{"compound": "gaseous Ni(CH2CHCH2)Br", "method": "ωB97M-V//ωB97X-D3(BJ)", "energy of the triplet relative to the singlet [kJ/mol]": 25.8}